Compound; Space group; Case; Theory; Remark; Result
NbS; P-6m2; +2% biaxial strain in the (10-10) plane, other dimensions held; r²SCAN+rVV10+SOC; -; "density of states within about 0.2 eV of the Fermi energy 0.637 states/eV per atom; mean Fermi velocity ⟨v_F⟩ 5.603 10⁵ m/s; ΔE vs. the undeformed cell 17.54 meV/atom; average in-plane normal stress (+ tensile, − compressive) 8.616 GPa"
LaCuAuGe2; I-4m2; -; vdW-DF3-opt1; -; density of states within about 0.2 eV of the Fermi energy 0.269 states/eV per atom
AlNdSi2; P-3m1, No. 164; -; DFT-HSE06; -; "density of states within about 0.2 eV of the Fermi energy 0.281 states/eV per atom; electron spin polarization in an energy window around E_F 2.62 %; maximum spin magnetic moment on a single atom 3.045 Bohr magnetons"
Ru7Ga3; C2/m; -; DFT-r2SCAN; -; "density of states within about 0.2 eV of the Fermi energy 0.749 states/eV per atom; G_VRH 87.48 GPa; Hill Young's modulus E_H 235.4 GPa; Poisson's ratio from the Hill-averaged bulk and shear moduli 0.345; isotropic aggregate V_P 5.779 km/s; polycrystalline transverse sound velocity 2.809 km/s"
AuPdTi; I4mm, No. 107; -1% [110] uniaxial strain; DFT-r2SCAN; -; "density of states within about 0.2 eV of the Fermi energy 0.454 states/eV per atom; mean Fermi velocity ⟨v_F⟩ 4.133 10⁵ m/s; ΔE vs. the undeformed cell 1.363 meV/atom; uniaxial normal stress (compression negative) -2.485 GPa"
SnAg7; Fmmm, No. 69; -; DFT-HSE06; -; density of states within about 0.2 eV of the Fermi energy 0.235 states/eV per atom
Ni3Ti; Pmmn, No. 59; P = 5 GPa; DFT (LDA); doubtful: the average over energy may be far from the value at the Fermi level itself, and can even change the other way; density of states within about 0.2 eV of the Fermi energy 0.477 states/eV per atom
Ga4InN3Sb2; Imm2, No. 44; -; DFT-r2SCAN; -; density of states within about 0.2 eV of the Fermi energy 0.291 states/eV per atom
hexagonal close-packed tin; -; -; DFT-HSE06; -; "density of states within about 0.2 eV of the Fermi energy 0.434 states/eV per atom; mean Fermi velocity ⟨v_F⟩ 14.45 10⁵ m/s"
Nb4O5; I4/m, No. 87; -; r²SCAN-L; -; density of states within about 0.2 eV of the Fermi energy 0.362 states/eV per atom
InBSb2; P3m1, No. 156; -; SOGGA11; -; density of states within about 0.2 eV of the Fermi energy 0.317 states/eV per atom
Hf2CN; C2/m; at 4.5 GPa; BLYP; -; density of states within about 0.2 eV of the Fermi energy 0.226 states/eV per atom
niobium; Pm-3n, No. 223; -; DFT (LDA); -; density of states within about 0.2 eV of the Fermi energy 1.510 states/eV per atom
GaB4AsSb4; Cm, No. 8; -; DFT-PBEsol; -; density of states within about 0.2 eV of the Fermi energy 0.049 states/eV per atom
CeRuCr; Imma; -; DFT (LDA); "not the ground state; doubtful"; density of states within about 0.2 eV of the Fermi energy 1.439 states/eV per atom
AuGeSb; F-43m, No. 216; -; HSE12s; -; "density of states within about 0.2 eV of the Fermi energy 0.194 states/eV per atom; mean Fermi velocity ⟨v_F⟩ 8.806 10⁵ m/s"
BaPt3Ge; I4mm; on the lattice of BaAu3Ge; DFT-PBEsol; -; density of states within about 0.2 eV of the Fermi energy 0.630 states/eV per atom
InZr2; Cmcm, No. 63; -; DFT (LDA); -; density of states within about 0.2 eV of the Fermi energy 0.933 states/eV per atom
In2GaPBi2; I-4m2, No. 119; sheared by +3.6% between the [001] and [110] axes; DFT-PBEsol; -; "density of states within about 0.2 eV of the Fermi energy 0.093 states/eV per atom; ΔE vs. the undeformed cell 3.032 meV/atom; shearing stress 0.862 GPa"
NiCuTi4; P4/mmm, No. 123; P = 2 GPa; DFT-r2SCAN; -; density of states within about 0.2 eV of the Fermi energy 0.616 states/eV per atom
SnVS3Se; Pm, No. 6; in the TaSnS3Se lattice; r²SCAN+rVV10; -; "density of states within about 0.2 eV of the Fermi energy 0.243 states/eV per atom; electron spin polarization in an energy window around E_F 74.29 %; maximum spin magnetic moment on a single atom 1.307 Bohr magnetons"
SrPdNiGa5; Imm2; -; vdW-DF-C09; -; density of states within about 0.2 eV of the Fermi energy 0.296 states/eV per atom
HfNbZrS6; R3; -; r²SCAN+rVV10; -; "density of states within about 0.2 eV of the Fermi energy 0.486 states/eV per atom; G_VRH 28.52 GPa; Hill Young's modulus E_H 69.48 GPa; elastic modulus C11 150.6 GPa; elastic modulus C12 30.95 GPa; elastic modulus C13 9.05 GPa"
TaTi5; Amm2, No. 38; -; DFT-HSE06; -; density of states within about 0.2 eV of the Fermi energy 0.780 states/eV per atom
Mg6SnAl; P4/mmm; +1.5% biaxial strain in the (100) plane, other dimensions held; DFT-PBEsol; -; "density of states within about 0.2 eV of the Fermi energy 0.430 states/eV per atom; ΔE vs. the undeformed cell 3.345 meV/atom; average in-plane normal stress (+ tensile, − compressive) 1.533 GPa"
BiInAu3Ni; P3m1, No. 156; -; vdW-DF2; -; density of states within about 0.2 eV of the Fermi energy 0.375 states/eV per atom
SnInCu2; Pmmn, No. 59; initial space group P21/m; DFT-HSE06; -; "density of states within about 0.2 eV of the Fermi energy 0.288 states/eV per atom; energy difference ΔE with respect to the Pmmn phase 0.00 meV/atom"
Ta2Te3; C2/m; -1.5% uniaxial strain along [010]; r²SCAN+D3(BJ); -; "density of states within about 0.2 eV of the Fermi energy 0.406 states/eV per atom; ΔE vs. the undeformed cell 2.371 meV/atom; uniaxial normal stress (compression negative) -1.483 GPa"
Al2La4O; I4/mmm, No. 139; sheared by +2.4% between the [110] and [001] axes; HISS; -; "density of states within about 0.2 eV of the Fermi energy 0.462 states/eV per atom; ΔE vs. the undeformed cell 1.074 meV/atom; shearing stress 0.476 GPa"
WZrSe4; P2/m, No. 10; -; r²SCAN+rVV10; -; "density of states within about 0.2 eV of the Fermi energy 0.532 states/eV per atom; G_VRH 29.20 GPa; Hill Young's modulus E_H 70.62 GPa; Poisson's ratio from the Hill-averaged bulk and shear moduli 0.209"
Ga3As2Sb; P-3m1, No. 164; -; DFT-PBEsol; -; density of states within about 0.2 eV of the Fermi energy 0.419 states/eV per atom
BiCoZr3; P21/m, No. 11; -; DFT-HSE06; -; density of states within about 0.2 eV of the Fermi energy 0.570 states/eV per atom